We ran r2SCAN+rVV10 on C12H11ClN4O in P-1 and found that its N 2p electron count per atom (filled states) is 3.6, its barycentre of the filled part of the N 2p band referenced to the valence band edge Ev is -4.51 eV, its Cl 3p electron count per atom (filled states) is 5.0 and its barycentre of the filled part of the Cl 3p band referenced to the valence band edge Ev is -3.39 eV.
When Ni2Pd13 in P-1 is calculated with r2SCAN meta-GGA, the product of resistivity and electron mean free path along the least favourable axis is 11.8 ×10⁻¹⁶ Ω m² and the current spin polarization is 46 %.
We ran r2SCAN meta-GGA on Au3Sn2Sb in C2/c and found that its ΔHf is -0.05 eV atom⁻¹.
We ran r2SCAN meta-GGA on Ba4O3F in Pm-3m and found that its calculated bandgap energy is 0.00 eV.
We ran r2SCAN+U on Cs3UBr6 in P21/c and found that its ΔHf is -1.98 eV atom⁻¹.
We ran r2SCAN meta-GGA on Hf4ZnPN2 in P-6m2 and found that its average volume of hafnium atoms by Bader partitioning is 13.3 Å3, its average volume of zinc atoms by Bader partitioning is 22.7 Å3, its average volume of phosphorus atoms by Bader partitioning is 20.1 Å3 and its average volume of nitrogen atoms by Bader partitioning is 12.3 Å3.
When BaSrMgZn in F-43m is calculated with r2SCAN meta-GGA, the ħω_p is 3.61 eV, the rms band velocity at the Fermi level is 4.86 ×10⁵ m/s and the figure of merit ρ0λ is 19.4 ×10⁻¹⁶ Ω m².
We ran r2SCAN meta-GGA on SrRh2SiAs in I4mm and found that its mean ε2 over 800–2500 nm (interband only, no Drude term) is 23.
We ran r2SCAN+rVV10 on Cl3F in Cmc21 and found that its me*[010] is 0.83 m₀, its c-axis electron effective mass is 1.3 m₀ and its a-axis electron effective mass is 22 m₀.
We ran r2SCAN meta-GGA on NbCoSn in F-43m and found that its bulk-to-shear modulus ratio is 1.98, its vl is 5.73 km/s, its transverse acoustic velocity is 3.15 km/s, its Debye velocity is 3.51 km/s, its Debye temperature (ΘD) is 404 K and its amorphous limit of the lattice thermal conductivity is 1.0 W/m-K.
When KNaIn2Cl8 in I-4 is calculated with HSE06 hybrid DFT, the calculated bandgap energy is 4.80 eV.
We ran r2SCAN meta-GGA on CaAu in Pnma and found that its ħω_p is 4.09 eV, its rms band velocity at the Fermi level is 5.84 ×10⁵ m/s, its figure of merit ρ0λ is 18.4 ×10⁻¹⁶ Ω m², its smallest principal plasma frequency is 3.43 eV, its maximum plasma frequency is 4.55 eV and its product of bulk resistivity and mean free path (ρ0λ) along the optimal axis is 15.1 ×10⁻¹⁶ Ω m².
When La2Pt4BiSb3 in P-4m2 is calculated with r2SCAN meta-GGA, the DOS at EF with SOC is 0.37 per eV per atom.
We ran r2SCAN meta-GGA on Ba2GaF8 in P-1 and found that its Ga NQCC (absolute value) is 17.3 MHz and its position of the highest-frequency peak in the gallium NQR spectrum is 8.93 MHz.
We ran r2SCAN+U on Sr4Fe3InO12 in Im-3m and found that its ħω_p is 2.79 eV, its rms band velocity at the Fermi level is 6.69 ×10⁵ m/s, its figure of merit ρ0λ is 44.4 ×10⁻¹⁶ Ω m² and its current spin polarization is 100 %.
We ran r2SCAN meta-GGA on B2 PrZn and found that its absorptive part of the interband relative permittivity at 3 eV is 12 and its absorptive part of the interband relative permittivity at 5 eV is 4.6.
We ran r2SCAN+U+rVV10 on CuZrI6 in C2 and found that its atomic volume is 38.2 Å3/atom.
When Ca8NiCu2 in C2/m is calculated with r2SCAN+rVV10, the atomic volume is 33.3 Å3/atom.
When CdNpBr6 in C2/m is calculated with r2SCAN+rVV10, the Cd 4d electron count per atom (filled states) is 10, the barycentre of the filled part of the Cd 4d band referenced to the valence band edge Ev is -7.58 eV, the Np 6d electron count per atom (filled states) is 2.2, the Np 5f electron count per atom (filled states) is 3.9, the barycentre of the filled part of the Np 5f band referenced to the valence band edge Ev is -0.67 eV and the Br 4p electron count per atom (filled states) is 5.3.
We ran HSE06 hybrid DFT on LaMg3As3 in Pnma and found that its calculated bandgap energy is 0.91 eV.
We ran r2SCAN meta-GGA on Rh2CuZn6 in C2/m and found that its width of the energy range where the principal components of Re ε differ in sign is 0.00 eV and its mean ε2 over 800–2500 nm (interband only, no Drude term) is 34.
We ran r2SCAN meta-GGA on Y8CoGa2 in C2/m and found that its density of states at the Fermi level is 0.70 per eV per atom.
When V3CrMn4 in P4/mmm is calculated with r2SCAN+SOC, the magnetocrystalline anisotropy constant is 0.055 MJ/m³, the magnetic anisotropy energy (MAE) is 0.0047 meV per magnetic atom and the net spin magnetization is 0.12 T.
We ran r2SCAN meta-GGA on Ti2Ir3Ga2 in R-3m and found that its absorptive part of the interband relative permittivity at 3 eV is 23 and its absorptive part of the interband relative permittivity at 5 eV is 14.